First-principles data

Task: estimate the r2SCAN result for Pb4SSe3 (Cmmm) (remark: doubtful).
Answer: electron effective mass 0.16 electron masses

Q: What does LAK give for BaGa₂In₂O₇ (R32)?
A: The electron effective mass is 0.44 electron masses.

Task: estimate the r2SCAN result for BeSiN₂ (Pca2₁).
Answer: electron effective mass 0.51 electron masses

Q: What does PBEsol give for FeSbTe (P2₁/c) (+1.5% [100] uniaxial strain)?
A: The electron effective mass is 1.69 electron masses.

Task: estimate the r2SCAN result for BaNb₂O₆ (Pmma) (-1.2% isotropic strain within the (001) plane).
Answer: electron effective mass 0.64 electron masses

Q: What does HSE06 give for Ca₅MgTe₅S (Cm) (-1.5% isotropic strain within the (100) plane) (remark: doubtful)?
A: The electron effective mass is 0.36 electron masses.

Task: estimate the LDA result for OF2 (Pnma) (at 2 GPa).
Answer: electron effective mass 1.85 electron masses

Q: What does WC give for NaLiGeTeO₆ (R3) (at the lattice parameters of NaLiTiTeO₆)?
A: The electron effective mass is 0.47 electron masses.